Computed values

[r²SCAN] CuFeTa4 in P4/mcc: mean Bader atomic volume of tantalum = 16.5 Å³, mean Bader atomic volume of iron = 14.2 Å³, mean Bader atomic volume of copper = 14.7 Å³
[r2SCAN+rVV10] La4N2Se3 in C2/c: mean Bader atomic volume of lanthanum = 21.9 Å³, mean Bader atomic volume of nitrogen = 17.1 Å³, mean Bader atomic volume of selenium = 34.9 Å³
[r²SCAN] Ga2ZnRh2Mg in P-3m1: mean Bader atomic volume of magnesium = 5.2 Å³, mean Bader atomic volume of rhodium = 19.7 Å³, mean Bader atomic volume of zinc = 12.7 Å³, mean Bader atomic volume of gallium = 14.4 Å³
[r²SCAN] Cr3InMg2S8 in R-3m: mean Bader atomic volume of magnesium = 6.5 Å³, mean Bader atomic volume of indium = 14.6 Å³, mean Bader atomic volume of chromium = 9.9 Å³, mean Bader atomic volume of sulfur = 27.4 Å³